hybrid DFT (HSE06) run on Ag2InGa in P4/mmm, no. 123 (remark: without LO-TO splitting) finished: highest-frequency Γ mode without LO–TO splitting = 135 1/cm
MACE-MPA-0 (machine-learned potential) run on MgHgO2 in R-3m, no. 166 finished: frequency of the lowest Γ-point optical mode (negative values denote imaginary frequencies) = 133.2 1/cm
DFT (PBEsol) run on BaPbSSe in R3m, no. 160 finished: length of lattice vector a = 4.409 Å, lattice constant c = 21.50 Å, ρ_calc = 6.269 g cm⁻³, avg. NN distance r_NN = 3.070 Å
DFT (r2SCAN) run on SrHfF6 in R-3m, no. 166 finished: static ε_r = 25
DFT (r2SCAN) run on AgSbSn in I4mm finished: ρ_0 × λ (∥ c) = 14.66 10⁻¹⁶ Ω m²
DFT-LDA run on HfSnO4 in I4_1/amd, no. 141 finished: ⟨ε_∞⟩ = 4.805, mean long-wavelength refractive index = 2.192, double refraction (n_e − n_o) = 0.196
DFT (PBEsol) run on Ga6As5Sb in P3m1, no. 156 (remark: without LO-TO splitting) finished: highest-frequency Γ mode without LO–TO splitting = 264 1/cm
DFT-LDA run on NiB in Cmcm, +4.5% shear strain between [010] and [100] finished: calculated band-gap energy = 0.0 eV [experimental value: unstrained NiB (Cmcm): band gap = 0 eV (metallic, no gap)]
hybrid DFT (HSE06) run on anti-NiAs-type NbN, -0.75% uniaxial strain along [1-100] finished: calculated band-gap energy = 0.0 eV [experimental value: unstrained NbN (phase not stated): band gap = 0 eV (a metal, no gap)]
DFT (PBEsol) run on Pd3CuAu2In6 in R-3, no. 148 finished: electronic density of states near the Fermi level (within about 0.4 eV) = 0.406 states/eV per atom
DFT (r2SCAN) run on TaNb5S6 in P-31m, no. 162 finished: mean atomic volume = 16 Å3/atom
SCAN+rVV10 run on MgSc2Ni in P4/mmm, no. 123 finished: formation enthalpy = -0.3 eV/atom
PET-OMat-S (machine-learned potential) run on YAgPb2S4 in P2/m, no. 10 finished: mean atomic volume = 24 Å3/atom
MS2 run on wurtzite ZnS in P6_3mc, no. 186, +4.5% shear strain between [1-100] and [0001] finished: calculated min. direct gap = 2.420 eV [experimental value: unstrained ZnS (2H, P63mc): band gap = 3.91 eV (2 K, gap at Gamma)]
hybrid DFT (HSE06) run on Ra2ZnF6 in P-3m1, on the lattice of Ba2ZnF6 finished: calculated min. direct gap = 8.024 eV
DFT (PBEsol) run on Cs2As2TeSSe4 in P1, no. 1 finished: calculated band-gap energy = 0.0 eV